## TaNi2P2 (P-3m1, no. 164)
TM results
remark: doubtful: it includes the strain energy of another functional's geometry
heat of formation: -0.6 eV/atom

## ordered CdSe0.2Te0.8 (Imm2, no. 44)
PBEsol results
heat of formation: -0.4 eV/atom

## TiPdGe (P63mc, no. 186)
PBEsol results
heat of formation: -0.7 eV/atom

## Na2Li2CaBi2 (R-3m, no. 166)
PBEsol results
heat of formation: -0.6 eV/atom

## La3IrO7 (Cmcm)
N12 results
heat of formation: -2.6 eV/atom

## Hf2CrN3 (Immm, no. 71)
HSE06 results
remark: doubtful: it includes the strain energy of another functional's geometry
heat of formation: -1.4 eV/atom

## IrIn2O6 (Pnnm)
LDA results
remark: doubtful: it includes the strain energy of another functional's geometry
heat of formation: -1.4 eV/atom

## Sr3HfFe2O9 (P-3m1)
SCAN+rVV10 results
remark: doubtful: it includes the strain energy of another functional's geometry
heat of formation: -2.8 eV/atom

## Zr4TiIn3 (I4/mmm, no. 139)
r2SCAN results
heat of formation: -0.3 eV/atom

## Ta10Ge7 (P-31m, no. 162)
r2SCAN results
heat of formation: -0.3 eV/atom

## InAl5SbAs5 (Pm)
TPSS results
remark: doubtful: it includes the strain energy of another functional's geometry
heat of formation: -0.4 eV/atom

## CuGaSn2O6 (R3, no. 146)
PBEsol results
heat of formation: -1.5 eV/atom

## Sr3SnGe2F18 (Immm)
r2SCAN results
heat of formation: -3.3 eV/atom

## ordered ZnSnSi0.5Ge0.5O5 (C2, no. 5)
LAK results
remark: doubtful: it includes the strain energy of another functional's geometry
heat of formation: -2.1 eV/atom

## YScAu2Ge2 (P3m1, no. 156)
rMS-RPBEl results
remark: doubtful: it includes the strain energy of another functional's geometry
heat of formation: -0.9 eV/atom

## Sc3PdO (Cmcm)
HSE06 results
remark: doubtful: it includes the strain energy of another functional's geometry
heat of formation: -1.7 eV/atom

## LaSbO4 (I41/a, no. 88)
SevenNet-0 (machine-learned potential) results
heat of formation: -2.4 eV/atom

## NbV3Mo2Al2 (C2, no. 5)
PBEsol results
heat of formation: -0.2 eV/atom

## Ta5Al6 (Cmmm)
vdW-DF-cx results
remark: doubtful: it includes the strain energy of another functional's geometry
heat of formation: -0.2 eV/atom

## Ta2TiFe3As3 (Amm2, no. 38)
r2SCAN results
remark: doubtful: it relaxed to a cell whose proportions differ from the given one's by over 8%
heat of formation: -0.4 eV/atom

## Y2ScN3 (Cmc21, no. 36)
HSE06 results
remark: doubtful: it includes the strain energy of another functional's geometry
heat of formation: -1.8 eV/atom

## BaMgAuAg (R3m)
r2SCAN+SOC results
remark: doubtful: it includes the strain energy of another functional's geometry
heat of formation: -0.5 eV/atom

## Zr2TiV3N8 (Cm, no. 8)
r2SCAN results
heat of formation: -1.4 eV/atom

## BaNiGe (Pnma)
SevenNet-0 (machine-learned potential) results
heat of formation: -0.5 eV/atom

## ordered Ga0.8Al0.2P0.2Sb0.8 (R3m, no. 160)
HSE06 results
remark: doubtful: it includes the strain energy of another functional's geometry
heat of formation: -0.3 eV/atom

## AgAuHgO4 (P-1, no. 2)
LDA results
remark: doubtful: it includes the strain energy of another functional's geometry
heat of formation: -0.4 eV/atom

## Sc2Pd4ZnIn (R-3m, no. 166)
PBEsol results
heat of formation: -0.8 eV/atom

## Sc3CrS6 (R-3, no. 148)
MACE-MPA-0 (machine-learned potential) results
heat of formation: -1.6 eV/atom

## Ni2Pt2Al5Si3 (Fmm2, no. 42)
PBEsol results
heat of formation: -0.7 eV/atom

## Zr2RuOsFe2Sn2 (P-42m)
r2SCAN+rVV10 results
heat of formation: -0.3 eV/atom

## PtNi6 (R-3)
N12 results
remark: doubtful: it includes the strain energy of another functional's geometry
heat of formation: 0.0 eV/atom

## Fe3Co2PtNi6 (Pm, no. 6)
MACE-MPA-0 (machine-learned potential) results
heat of formation: -0.1 eV/atom